compound & symmetry & case & method & remark & result \\
\hline
TiSn₄S₈Se₂ & C2/m & - & DFT-LDA & doubtful: it includes the strain energy of another functional's geometry & enthalpy of formation -0.64 eV/atom \\
Ti2AlC MAX phase & P63/mmc & Hf substituting for Ti, 1 in 16 & DFT (r2SCAN) & - & mean density of states in a window of roughly ±0.4 eV centred on E_F 0.361 states/eV per atom \\
La₃In₂Ga & P3̄m1 & (101̄0) slab, 18.8 Å film & DFT (PBEsol) & - & calculated band gap 0.00 eV \\
2H-tungsten diselenide & P6₃/mmc & Lu substituting for W (LuW), 1 in 8 & rVV10 & - & largest single-site spin moment (m_max) 0.168 Bohr magnetons \\
Y₂Pt₆Si & R3̄m & (0001) slab, 17.3 Å film & DFT (PBEsol) & - & calculated band gap 0.00 eV \\
Ba₂HgP₂ & Cmc2₁ & - & hybrid DFT (HSE06) & - & calculated band gap 0.97 eV \\
CaLa₂Bi₉ & P4/mmm & neutral La monovacancy (VLa), 24-atom cell, from the pure elements & hybrid DFT (HSE06) & doubtful: it includes the strain energy of another functional's geometry & energy of formation 3.23 eV \\
Ti₃VSi₈ & C2 & Al substituting for Si (Al_Si) (site 5 of 6), 1 in 24 & BEEF-vdW & doubtful: it includes the strain energy of another functional's geometry & substitutional energy -0.01 eV \\
Rb₂RuCl₅Br & I4mm & (100) slab, 10.6 Å film & hybrid DFT (HSE06) & - & EA 5.52 eV \\
HfPtZn & Cmcm & (100) slab, 6.5 Å film & DFT (PBEsol) & doubtful & mean density of states in a window of roughly ±0.2 eV centred on E_F 0.645 states/eV per atom \\
MgYRh & Pnma & - & hybrid DFT (HSE06) & - & mean density of states in a window of roughly ±0.4 eV centred on E_F 0.450 states/eV per atom \\
La2Ni2GeSi & P-6m2 & neutral Si vacancy, 24-atom cell & DFT (PBEsol) & - & mean density of states in a window of roughly ±0.4 eV centred on E_F 0.920 states/eV per atom \\
Ti₃Nb₂Al₂ & R3̄m & neutral Nb monovacancy (VNb), 28-atom cell, from the pure elements & DFT-LDA & doubtful: it includes the strain energy of another functional's geometry & energy of formation 2.60 eV \\
W₂GaSi₃ & P4mm & neutral W monovacancy (VW) (next to 1 Ga and 9 Si), 24-atom cell, from the pure elements & DFT-LDA & doubtful: it includes the strain energy of another functional's geometry & energy of formation 3.67 eV \\
In₃Ga₅Se₅S₃ & P3m1 & neutral Se monovacancy (VSe) (site 1 of 5), 64-atom cell & rVV10 & - & calculated HOMO-LUMO gap 0.155 eV \\
SrWO₄ (strontium tungstate) & C2/c & - & DFT (r2SCAN) & - & unit-cell parameter a 7.696 angstrom; cell length b 11.94 angstrom; unit-cell parameter c 5.442 angstrom \\